Formula & Space group & System & Theory & Remark & Result \\
\hline
Ca,Ta-codoped polar orthorhombic HfO$_{2}$ (Pca2₁) with 6.25% Ca and 12.5% Ta on the cation sites & - & unstressed, disorder represented by a single Hf$_{26}$Ta$_{4}$Ca$_{2}$O$_{64}$ quasirandom cell & r²SCAN+rVV10 & the atoms moved further after the cell was relaxed, which leaves some stress & ECN of Ta 6.5; average bond length of Ta 2.043 Å; ECN of Hf 6.7; average bond length of Hf 2.128 Å; ECN of Ca 6.7; average bond length of Ca 2.285 Å \\
gas-phase ion-pair formation e⁻ + AlCl2(hmds) → AlCl2⁻ + hmds⁺ (rearranged) + e⁻ & - & hmds: bis(trimethylsilyl)amido & PBE0-D3(BJ)//ωB97X-D3(BJ) & not checked against measurements & minimum energy thermochemically required for the reaction at 0 K 8.09 eV \\
hydrogenated amorphous silicon, with 10% H (modelled as H12Si108) & - & reaction Si-Si + H2S → Si-SH + H-Si of one molecule with one Si-Si bond, lowest found in a search over such bonds & rev-vdW-DF2 on r²SCAN+rVV10 geometries & barely checked against measurements; a learned potential made the glass; some cells of the glass have a lower form; probably about 0.2 eV too low, to judge by coupled cluster on molecules & energy of the transition state with respect to the separated reactants (free molecule and glass) 0.25 eV \\
Ta5N6 & P63/mcm & C trapped at a vacancy of N & r²SCAN+rVV10 on rescaled r²SCAN geometries & not checked against measurements; the real crystal is probably full of vacancies, unlike this ideal one & common logarithm of the vacancy content per matrix atom that puts half of the C in C–vacancy complexes at 100 °C -72.7; common logarithm of the vacancy content per matrix atom that puts half of the C in C–vacancy complexes at 400 °C -40.4; common logarithm of the vacancy content per matrix atom that puts half of the C in C–vacancy complexes at 800 °C -25.5 \\